DFT (r2SCAN) run on LiGaO2 (Pna21) finished: elastic constant C44 = 52.5 GPa, elastic constant C66 = 53.1 GPa